Computed values

IrAgCu2 [#10] by DFT-PBEsol → electron-phonon resistivity at 300 K 13.8 μΩ-cm
RuCuTi2 [#225] by DFT-r2SCAN (remark: without LO-TO splitting) → ω_max(Γ) 260 cm-1
NiCuIn4 [#123] by WC → density of states within about 0.2 eV of the Fermi energy 0.361 states/eV per atom
ordered Zn0.25Cd0.75O [#215] by AM05 (remark: doubtful: it includes the strain energy of another functional's geometry) → enthalpy of mixing ΔH_mix from the F-43m end members ZnO and CdO 13.45 meV per atom
ZrAgAl2 [#123] by MS-PBEl → density of states within about 0.2 eV of the Fermi energy 0.382 states/eV per atom, mean carrier speed at the Fermi energy 5.944 10⁵ m/s
CsRb3TeSe [I212121] by DFT (LDA) → mean atomic volume 44.8 Å3/atom
Li4MgZn3As4 [#215] by SCAN → hole effective mass (harmonic mean over directions) 0.194 m₀, enthalpy of mixing ΔH_mix from the F-43m end members LiMgAs and LiZnAs 13.86 meV per atom
LaFe2C2 [#69] by HSEsol → density of states within about 0.4 eV of the Fermi energy 0.321 states/eV per atom
Ba2GaTaO6 [#225] by DFT-PBEsol → formation energy from the elements -2.88 eV per atom
AgSnBi [#216] by PET-OMat-S (machine-learned potential) → polycrystalline P-wave velocity 2.724 km s⁻¹, polycrystalline transverse sound velocity 0.807 km s⁻¹, θD from the mean sound velocity 90.12 K
MgCu2GeSeTe3 [#8], in the unit cell of MgCu2SiSeTe3 by DFT-PBEsol → lowest optical-branch frequency at the BZ center (negative for an imaginary mode) 37.91 cm-1
ZnPd5As [P4/mmm] by AM05 → density of states within about 0.2 eV of the Fermi energy 0.412 states/eV per atom